hybrid DFT (HSE06) gives a pair made of Sc incorporated on the Hf sublattice and the O vacancy (Sc(Hf)–V(O)) in ordered Hf0.5Zr0.5O2 (space group Pc, monoclinic) (on the O site with 2 Hf + 2 Zr neighbours at a mean 2.19 Å, net spin 1 μB at charge -2 and 0 μB at charge -3, in a metastable form at charge -3) (remark: the pair isn't bound at some charges; the host also self-traps holes; such energies were too low in their lab check) a vertical photoluminescence energy for hole capture at charge -3 of 4.79 eV.
DD-r2SCAN gives Ti incorporated on the La sublattice (Ti(La)) in A-lanthanum sesquioxide (net spin 1 μB at charge 0 and 0 μB at charge -1, in a metastable form at charge 0) (remark: the spin is unsure; a lower electronic state was found; the host also self-traps holes; such values missed their lab check) a vertical photoluminescence energy for hole capture at charge -1 of 3.95 eV.